| crystal | space group | functional | remark | result |
|---|---|---|---|---|
| tantalum cobalt silicide (Ta4CoSi) | I422, tetragonal | WC | doubtful: it includes the strain energy of another functional's geometry | E_f -0.46 eV per atom |
| MgGeO3 | P21/m, monoclinic | r2SCAN+D3(BJ) | - | hole effective mass m_h* harmonically averaged over directions 3.492 m₀ |